Q: What does r2SCAN meta-GGA give for MnZn3 (P63/mmc)?
A: The absorption of a small sphere in water (400 to 700 nm) is 18 μm²/μm³ and the absorption of a small sphere in water (700 to 1350 nm) is 4.9 μm²/μm³.

Task: estimate the r2SCAN meta-GGA result for C40 niobium disilicide.
Answer: absorption of a small sphere in water (400 to 700 nm) 7.0 μm²/μm³ and absorption of a small sphere in water (700 to 1350 nm) 3.1 μm²/μm³

Q: What does r2SCAN meta-GGA give for Ru3AlGe2 (Cmmm)?
A: The absorption of a small sphere in water (400 to 700 nm) is 11 μm²/μm³ and the absorption of a small sphere in water (700 to 1350 nm) is 12 μm²/μm³.

Q: What does r2SCAN+rVV10 give for Sr3Pd2Sb4 (C2/m)?
A: The absorption of a small sphere in water (400 to 700 nm) is 13 μm²/μm³ and the absorption of a small sphere in water (700 to 1350 nm) is 4.3 μm²/μm³.

Task: estimate the r2SCAN meta-GGA result for NiRhAu2 (P4mm).
Answer: absorption of a small sphere in water (400 to 700 nm) 16 μm²/μm³ and absorption of a small sphere in water (700 to 1350 nm) 3.2 μm²/μm³

Q: What does r2SCAN meta-GGA give for Cr4GaC2As (#187)?
A: The absorption of a small sphere in water (400 to 700 nm) is 12 μm²/μm³ and the absorption of a small sphere in water (700 to 1350 nm) is 3.7 μm²/μm³.

Task: estimate the r2SCAN meta-GGA result for Au3InBi (P21/m).
Answer: absorption of a small sphere in water (400 to 700 nm) 14 μm²/μm³ and absorption of a small sphere in water (700 to 1350 nm) 3.2 μm²/μm³

Q: What does r2SCAN meta-GGA give for C15b CaMgNi4?
A: The absorption of a small sphere in water (400 to 700 nm) is 24 μm²/μm³ and the absorption of a small sphere in water (700 to 1350 nm) is 4.4 μm²/μm³.

Q: What does r2SCAN meta-GGA give for Cu3Ag (P21/m)?
A: The absorption of a small sphere in water (400 to 700 nm) is 30 μm²/μm³ and the absorption of a small sphere in water (700 to 1350 nm) is 0.88 μm²/μm³.

Q: What does r2SCAN meta-GGA give for ZrNbW14 intermetallic (#65)?
A: The absorption of a small sphere in water (400 to 700 nm) is 11 μm²/μm³ and the absorption of a small sphere in water (700 to 1350 nm) is 4.1 μm²/μm³.

Q: What does r2SCAN meta-GGA give for Sc2Ru2Ga intermetallic (#71)?
A: The absorption of a small sphere in water (400 to 700 nm) is 13 μm²/μm³ and the absorption of a small sphere in water (700 to 1350 nm) is 4.6 μm²/μm³.

Q: What does r2SCAN meta-GGA give for Mn5Al intermetallic (#65)?
A: The absorption of a small sphere in water (400 to 700 nm) is 16 μm²/μm³ and the absorption of a small sphere in water (700 to 1350 nm) is 5.3 μm²/μm³.

Q: What does r2SCAN meta-GGA give for YMgRhSi2 (C2/m)?
A: The absorption of a small sphere in water (400 to 700 nm) is 14 μm²/μm³ and the absorption of a small sphere in water (700 to 1350 nm) is 5.8 μm²/μm³.

Task: estimate the r2SCAN meta-GGA result for YPt2Zn (Pnma).
Answer: absorption of a small sphere in water (400 to 700 nm) 14 μm²/μm³ and absorption of a small sphere in water (700 to 1350 nm) 6.5 μm²/μm³

Q: What does r2SCAN meta-GGA give for NiZnGe (nickel zinc germanide) (#139)?
A: The absorption of a small sphere in water (400 to 700 nm) is 20 μm²/μm³ and the absorption of a small sphere in water (700 to 1350 nm) is 5.9 μm²/μm³.

Q: What does r2SCAN+rVV10 give for La3GaN (lanthanum gallium nitride) (#74)?
A: The absorption of a small sphere in water (400 to 700 nm) is 22 μm²/μm³ and the absorption of a small sphere in water (700 to 1350 nm) is 4.4 μm²/μm³.

Q: What does r2SCAN meta-GGA give for Pd4InSn intermetallic (#12)?
A: The absorption of a small sphere in water (400 to 700 nm) is 31 μm²/μm³ and the absorption of a small sphere in water (700 to 1350 nm) is 4.8 μm²/μm³.

Task: estimate the r2SCAN meta-GGA result for WNi5Zn4 intermetallic (#123).
Answer: absorption of a small sphere in water (400 to 700 nm) 20 μm²/μm³ and absorption of a small sphere in water (700 to 1350 nm) 4.7 μm²/μm³

Q: What does r2SCAN meta-GGA give for LaCo3 intermetallic (#166)?
A: The absorption of a small sphere in water (400 to 700 nm) is 12 μm²/μm³ and the absorption of a small sphere in water (700 to 1350 nm) is 5.2 μm²/μm³.

Q: What does r2SCAN meta-GGA give for Y2PdPt9 intermetallic (#123)?
A: The absorption of a small sphere in water (400 to 700 nm) is 13 μm²/μm³ and the absorption of a small sphere in water (700 to 1350 nm) is 4.4 μm²/μm³.

Task: estimate the r2SCAN meta-GGA result for MgAgAl2 intermetallic (#63).
Answer: absorption of a small sphere in water (400 to 700 nm) 8.3 μm²/μm³ and absorption of a small sphere in water (700 to 1350 nm) 4.2 μm²/μm³

Q: What does r2SCAN meta-GGA give for Ca3Mg7Ir4 intermetallic (#12)?
A: The absorption of a small sphere in water (400 to 700 nm) is 17 μm²/μm³ and the absorption of a small sphere in water (700 to 1350 nm) is 5.2 μm²/μm³.

Task: estimate the r2SCAN meta-GGA result for LaMgPd4Sn2 intermetallic (#166).
Answer: absorption of a small sphere in water (400 to 700 nm) 29 μm²/μm³ and absorption of a small sphere in water (700 to 1350 nm) 4.3 μm²/μm³

Task: estimate the r2SCAN meta-GGA result for CoNi6Cu2 intermetallic (#187).
Answer: absorption of a small sphere in water (400 to 700 nm) 15 μm²/μm³ and absorption of a small sphere in water (700 to 1350 nm) 3.7 μm²/μm³